First-principles data

r²SCAN+rVV10 predicts that a C atom (bonded to 2 N, and to Co of the surface) of intact adsorbed 1,3-dimethylimidazol-2-ylidene on bare Co(0001) (coverage 1.19 per nm²) has a length of the C–N bond of 1.38 Å, a C(adsorbate)-Co(surface) bond distance of 1.96 Å and a height above the topmost non-hydrogen atom of the adsorbate-free surface of 2.3 Å. r²SCAN+rVV10 gives a C atom (in C8H21N2Si; bonded to N and 3 C; one of 2 alike) of reacted SiH2(NHtBu)2 (split into C8H21N2Si (on Cu and O) and OH (with O from the slab, with no bond to the surface)) on bare, unpassivated (111) Cu2O (adsorbed at an areal density of 0.81/nm²) (remark: another termination may be more stable; the surface is metastable, as it has a lower form; includes a rearrangement of the slab; other products may be lower) a length of the C–N bond of 1.47 Å, a minimum C–C bond length of 1.53 Å, a longest C–C bond length of 1.54 Å and a height above the topmost non-hydrogen atom of the adsorbate-free surface of 2.5 Å. r²SCAN+rVV10 gives a C atom (bonded to N and 3 C; one of 2 alike) of intact adsorbed W(NtBu)2(NMe2)2 on bare Cu(111) (coverage 0.67 per nm²) a length of the C–N bond of 1.47 Å, a carbon–carbon bond length of 1.53 Å and a height above the topmost non-hydrogen atom of the adsorbate-free surface of 3.5 Å. PBEsol at r²SCAN's lattice gives a B monovacancy next to a C-for-B substitution in BN [F-43m] (Cs geometry, charge q = 0) a smallest bond length r(C–N) at the defect centre of 1.409 Å. r2SCAN gives a N-for-O substitution next to a C-for-O substitution in monoclinic ZrO2 [P2_1/c] (defect charge +2, O site with CN = 3, C1 point symmetry) a C–N bond length at the defect of 1.230 Å and a total magnetic moment (spin contribution) of 1 μ_B.